Simulation summary

compound & case & theory & remark & log₁₀(D / cm² s⁻¹) at 100 °C for E$_{F}$ = E$_{CBM}$, including trapping at q = -1 & log₁₀(D / cm² s⁻¹) at 200 °C for E$_{F}$ = E$_{CBM}$, including trapping at q = -1 & log₁₀(D / cm² s⁻¹) at 300 °C for E$_{F}$ = E$_{CBM}$, including trapping at q = -1 & log₁₀(D / cm² s⁻¹) at 400 °C for E$_{F}$ = E$_{CBM}$, including trapping at q = -1 \\
\hline
H_i in low-density a-InGaZnO$_{4}$ (ρ = 5.24 g/cm³) & number of atoms: 168, sample index: 2 & HISS + transition-state theory with r2SCAN prefactors & a learned potential made the glass; the activation energy is too high, to judge by measurements & -17.0 & -14.0 & -12.0 & -10.6 \\